Calculated properties

gaseous SnI3 (name: tin triiodide) was studied in binary-encounter-Bethe (BEB) theory on Hartree-Fock orbitals with an ωB97M-V threshold (remark: not checked against measurements), where its ionization rate constant Kiz for Maxwellian electrons at Te = 2 eV equals 1e-15 m³/s, its ionization rate constant Kiz for Maxwellian electrons at Te = 3 eV equals 7.5e-15 m³/s, its ionization rate constant Kiz for Maxwellian electrons at Te = 5 eV equals 4.1e-14 m³/s and its ionization rate constant Kiz for Maxwellian electrons at Te = 10 eV equals 1.8e-13 m³/s.

gaseous PH2(vinyl) (name: vinylphosphine) was studied in binary-encounter-Bethe (BEB) theory on Hartree-Fock orbitals with an ωB97M-V threshold (remark: not checked against measurements), where its ionization rate constant Kiz for Maxwellian electrons at Te = 2 eV equals 3.1e-16 m³/s, its ionization rate constant Kiz for Maxwellian electrons at Te = 3 eV equals 2.3e-15 m³/s, its ionization rate constant Kiz for Maxwellian electrons at Te = 5 eV equals 1.4e-14 m³/s and its ionization rate constant Kiz for Maxwellian electrons at Te = 10 eV equals 6.9e-14 m³/s.

gaseous TaFCl4 (name: tetrachlorofluorotantalum) was studied in binary-encounter-Bethe (BEB) theory on Hartree-Fock orbitals with an ωB97M-V threshold (remark: not checked against measurements; Hartree-Fock's electronic state may differ from DFT's), where its ionization rate constant Kiz for Maxwellian electrons at Te = 2 eV equals 1.7e-16 m³/s, its ionization rate constant Kiz for Maxwellian electrons at Te = 3 eV equals 1.9e-15 m³/s, its ionization rate constant Kiz for Maxwellian electrons at Te = 5 eV equals 1.6e-14 m³/s and its ionization rate constant Kiz for Maxwellian electrons at Te = 10 eV equals 9.7e-14 m³/s.

gaseous AsH2(OtBu) (name: (tert-butoxy)arsine) was studied in binary-encounter-Bethe (BEB) theory on Hartree-Fock orbitals with an ωB97M-V threshold (remark: not checked against measurements), where its ionization rate constant Kiz for Maxwellian electrons at Te = 2 eV equals 3.1e-16 m³/s, its ionization rate constant Kiz for Maxwellian electrons at Te = 3 eV equals 2.7e-15 m³/s, its ionization rate constant Kiz for Maxwellian electrons at Te = 5 eV equals 1.9e-14 m³/s and its ionization rate constant Kiz for Maxwellian electrons at Te = 10 eV equals 1e-13 m³/s.

gaseous TiCl(NH3) (name: amminechlorotitanium) was studied in binary-encounter-Bethe (BEB) theory on Hartree-Fock orbitals with an ωB97M-V threshold (remark: not checked against measurements; Hartree-Fock's electronic state may differ from DFT's; a ground state's spin is unsure), where its ionization rate constant Kiz for Maxwellian electrons at Te = 2 eV equals 1.6e-15 m³/s, its ionization rate constant Kiz for Maxwellian electrons at Te = 3 eV equals 6.8e-15 m³/s, its ionization rate constant Kiz for Maxwellian electrons at Te = 5 eV equals 2.7e-14 m³/s and its ionization rate constant Kiz for Maxwellian electrons at Te = 10 eV equals 1e-13 m³/s.

Within binary-encounter-Bethe (BEB) theory on Hartree-Fock orbitals with an ωB97M-V threshold, gaseous La(SH)2 (name: bis(sulfanyl)lanthanum) (remark: not checked against measurements; Hartree-Fock's electronic state may differ from DFT's) is found to have an ionization rate constant Kiz for Maxwellian electrons at Te = 2 eV of 2.8e-15 m³/s, an ionization rate constant Kiz for Maxwellian electrons at Te = 3 eV of 1.2e-14 m³/s, an ionization rate constant Kiz for Maxwellian electrons at Te = 5 eV of 4.5e-14 m³/s and an ionization rate constant Kiz for Maxwellian electrons at Te = 10 eV of 1.6e-13 m³/s.

Within binary-encounter-Bethe (BEB) theory on Hartree-Fock orbitals with an ωB97M-V threshold, gaseous MoCl (name: molybdenum monochloride) (remark: not checked against measurements; Hartree-Fock's electronic state may differ from DFT's) is found to have an ionization rate constant Kiz for Maxwellian electrons at Te = 2 eV of 5.3e-16 m³/s, an ionization rate constant Kiz for Maxwellian electrons at Te = 3 eV of 3.5e-15 m³/s, an ionization rate constant Kiz for Maxwellian electrons at Te = 5 eV of 1.9e-14 m³/s and an ionization rate constant Kiz for Maxwellian electrons at Te = 10 eV of 8e-14 m³/s.

Within binary-encounter-Bethe (BEB) theory on Hartree-Fock orbitals with an ωB97M-V threshold, gaseous CH2FCH2 (name: 2-fluoroethyl radical) (remark: not checked against measurements) is found to have an ionization rate constant Kiz for Maxwellian electrons at Te = 2 eV of 1.2e-16 m³/s, an ionization rate constant Kiz for Maxwellian electrons at Te = 3 eV of 8.5e-16 m³/s, an ionization rate constant Kiz for Maxwellian electrons at Te = 5 eV of 5.6e-15 m³/s and an ionization rate constant Kiz for Maxwellian electrons at Te = 10 eV of 3.3e-14 m³/s.